Simulation summary

Calculations on an O atom (bonded to 3 In and 1 Ga; 3.90 Å from the defect) at an O vacancy (charge +2; the missing O was bonded to 3 In and 1 Ga; nearest metals Ga at 2.1 Å, In at 2.3 Å, In at 2.6 Å, In at 2.6 Å and Ga at 3.3 Å) in low-density amorphous InGaZnO4 (5.53 g/cm³) with r²SCAN (remark: such values missed their lab check; a learned potential made the glass; includes a lasting rearrangement of the glass; the sign means little, as η is near 1) yield an oxygen-17 quadrupolar coupling C_Q of -2.05 MHz and an EFG asymmetry parameter η of 0.92.
Calculations on an O atom (bonded to 3 In; 3.02 Å from the defect) at an O vacancy holding one H (charge +1; as H on metal; the missing O was bonded to 3 In and 1 Zn; nearest metals Zn at 1.9 Å, In at 2.1 Å, In at 2.2 Å, In at 2.4 Å and In at 3.6 Å) in amorphous In-Ga-Zn-O (In:Ga:Zn = 4:1:1) with r²SCAN (remark: such values missed their lab check; a learned potential made the glass) yield an oxygen-17 quadrupolar coupling C_Q of 2.11 MHz and an EFG asymmetry parameter η of 0.88.
With r²SCAN, we obtain for an O atom (bonded to 3 In and 1 Zn at 2.10 to 2.27 Å) in amorphous In-Ga-Zn-O (In:Ga:Zn = 2:1:1) (no defects, quench #2) (remark: such values missed their lab check; a learned potential made the glass) an oxygen-17 quadrupolar coupling C_Q of -1.82 MHz and an EFG asymmetry parameter η of 0.17.
With LAK on r2SCAN geometries, we obtain for an O atom (bonded to 2 Ga and 1 Zn at 1.85 to 1.92 Å) (the highest in coupling of 3 such) in amorphous In-Ga-Zn-O (In:Ga:Zn = 1:3:2) (no defects, quench #7) (remark: such values missed their lab check; a learned potential made the glass) an oxygen-17 quadrupolar coupling C_Q of 5.44 MHz.
With HSE06 on r2SCAN geometries, we obtain for an O atom (bonded to 3 In and 1 Ga; 3.10 Å from the defect) at interstitial H (charge -1; as a hydroxyl; nearest metals In at 2.4 Å, In at 2.5 Å, Ga at 2.8 Å, In at 2.9 Å and In at 3.0 Å) in amorphous ternary oxide containing indium and gallium in a mole ratio of 1 to 1 (remark: such values missed their lab check; a learned potential made the glass; it may ionize in a larger cell; metals trap two of the electrons, and in HSE06 such forms are almost never as stable as charge +1; includes a lasting rearrangement of the glass) an oxygen-17 quadrupolar coupling C_Q of 2.33 MHz.
With HSE06 on r2SCAN geometries, we obtain for an O atom (bonded to 1 In, 2 Ga and 1 Zn at 1.88 to 2.11 Å) in amorphous In-Ga-Zn-O (In:Ga:Zn = 1:1:2) (no defects, quench #4) (remark: such values missed their lab check; a learned potential made the glass) an oxygen-17 quadrupolar coupling C_Q of 3.37 MHz.
With r2SCAN with semicore states, we obtain for an O atom (bonded to 3 In at 2.07 to 2.14 Å) in amorphous In-Ga-Zn oxide (In:Ga:Zn = 3:1:2) (defect-free, quenched sample 4) (remark: such values missed their lab check; a learned potential made the glass) an oxygen-17 quadrupolar coupling C_Q of 2.64 MHz.
With r²SCAN, we obtain for an O atom (bonded to 3 Ga; 2.89 Å from the defect) at an O vacancy (charge +2; the missing O was bonded to 3 Ga; nearest metals Ga at 2.0 Å, Ga at 2.1 Å, Ga at 2.7 Å, Ga at 3.0 Å and Ga at 3.0 Å) in a-Ga2O3 (remark: such values missed their lab check; a learned potential made the glass; the sign means little, as η is near 1) an oxygen-17 quadrupolar coupling C_Q of -3.60 MHz and an EFG asymmetry parameter η of 0.96.
Calculations on an O atom (bonded to 2 In and 1 Ga; 2.93 Å from the defect) at an O vacancy holding two H (charge 0; as two H on metals; the missing O was bonded to 3 In; nearest metals In at 1.7 Å, In at 2.3 Å, In at 2.3 Å, In at 3.1 Å and In at 3.6 Å) in amorphous In-Ga-Zn-O (In:Ga:Zn = 10:1:1) with LAK on r2SCAN geometries (remark: such values missed their lab check; a learned potential made the glass) yield an oxygen-17 quadrupolar coupling C_Q of 4.33 MHz.
With r²SCAN, we obtain for an O atom (bonded to 2 In and 2 Zn; 3.66 Å from the defect) at interstitial H (charge +1; as a hydroxyl; nearest metals Zn at 2.5 Å, Zn at 2.5 Å, In at 2.7 Å, In at 2.9 Å and Zn at 3.1 Å) in amorphous In-Zn oxide (In:Zn = 1:2) (remark: such values missed their lab check; a learned potential made the glass; includes a lasting rearrangement of the glass; the sign means little, as η is near 1) an oxygen-17 quadrupolar coupling C_Q of 1.86 MHz and an EFG asymmetry parameter η of 0.99.
Calculations on an O atom (bonded to 3 In and 1 Zn; to 2 In and 2 Zn without the defect; 3.80 Å from the defect) at interstitial H (charge -1; as a hydroxyl; nearest metals Zn at 2.4 Å, In at 2.6 Å, In at 2.8 Å, In at 2.9 Å and In at 3.1 Å) in amorphous In-Ga-Zn oxide (In:Ga:Zn = 5:1:6) with HSE06 on r2SCAN geometries (remark: such values missed their lab check; a learned potential made the glass; metals trap two of the electrons, and in HSE06 such forms are almost never as stable as charge +1; includes a lasting rearrangement of the glass) yield an oxygen-17 quadrupolar coupling C_Q of 3.61 MHz.
With r²SCAN, we obtain for an O atom (bonded to 1 In and 2 Ga; 2.56 Å from the defect) at an O vacancy (charge +2; the missing O was bonded to 3 Ga; nearest metals Ga at 2.5 Å, Ga at 2.6 Å, Ga at 2.8 Å, Zn at 3.5 Å and Ga at 3.6 Å) in amorphous In-Ga-Zn oxide (In:Ga:Zn = 1:2:1) (remark: such values missed their lab check; a learned potential made the glass; includes a lasting rearrangement of the glass) an oxygen-17 quadrupolar coupling C_Q of 5.26 MHz and an EFG asymmetry parameter η of 0.81.
Calculations on an O atom (bonded to 3 In; 3.49 Å from the defect) at an O vacancy (charge 0; the missing O was bonded to 4 In; nearest metals In at 1.8 Å, In at 2.2 Å, In at 2.9 Å, In at 3.0 Å and In at 3.1 Å) in a-In2O3 with HSE06 on r2SCAN geometries (remark: such values missed their lab check; a learned potential made the glass; it may ionize in a larger cell; includes a lasting rearrangement of the glass) yield an oxygen-17 quadrupolar coupling C_Q of 5.54 MHz.
Calculations on an O atom (bonded to 2 In, 1 Ga and 1 Zn at 1.92 to 2.29 Å) in amorphous In-Ga-Zn oxide (In:Ga:Zn = 4:2:3) (defect-free, quenched sample 5) with r²SCAN (remark: such values missed their lab check; a learned potential made the glass) yield an oxygen-17 quadrupolar coupling C_Q of 3.69 MHz and an EFG asymmetry parameter η of 0.34.
Calculations on an O atom (bonded to 2 In, 1 Ga and 1 Zn at 1.88 to 2.23 Å) in amorphous In-Ga-Zn oxide (In:Ga:Zn = 2:1:2) (defect-free, quenched sample 1) with HSE06 on r2SCAN geometries (remark: such values missed their lab check; a learned potential made the glass; the sign means little, as η is near 1) yield an oxygen-17 quadrupolar coupling C_Q of 3.15 MHz.
With LAK on r2SCAN geometries, we obtain for an O atom (bonded to 4 In; 2.74 Å from the defect) at interstitial H (charge -1; as a hydroxyl; nearest metals In at 2.6 Å, In at 2.6 Å, In at 3.2 Å, Ga at 3.2 Å and In at 3.3 Å) in amorphous In-Ga oxide (In:Ga = 3:1) (remark: such values missed their lab check; a learned potential made the glass; it may ionize in a larger cell; metals trap two of the electrons, and in HSE06 such forms are almost never as stable as charge +1) an oxygen-17 quadrupolar coupling C_Q of 1.74 MHz.